Within HISS, interstitial hydrogen near the interface between amorphous HfO2 and the underlying amorphous SiO2 (1.8 Å from interface 1 in a-HfO2, bonded to 1 O for q = +1 and to 2 Hf for q = -1) (remark: one site in one model; a metastable level in HSE06; the H stays a proton, with its electrons on the stack's own atoms; not converged with the cell's size; the same calculation in HSE06 missed its lab check) is found to have a (0/-1) charge transition level above the a-HfO2 VBM of 3.55 eV.